Simulation summary

Q: What does transition-state theory on r2SCAN+rVV10 (no better than guessing on published processes) give for the initial uptake of bis(tert-butylimido)bis(dimethylamido)molybdenum after the inhibitor bis(dimethylamino)dimethylsilane (100 Pa; a layer with a one-molecule gap in each cell wherever it stays) on bare W(110) against amorphous Si3N4 having 4.3 NH2 and 4.3 NH sites per nm² (p_precursor = 10 Pa) (remark: this method missed its lab check on sticking probabilities; first steps on ideal surfaces, not a film's selectivity; one patch of a glass that a learned potential made; the slab has a lower form; this approach missed its lab check on selectivity; uptake on W(110) may be too high)?
A: The log10[uptake rate on W(110) / uptake rate on Si3N4] at 150 °C is 4.6, the log10[uptake rate on W(110) / uptake rate on Si3N4] at 250 °C is 5.5 and the log10[uptake rate on W(110) / uptake rate on Si3N4] at 350 °C is 6.0.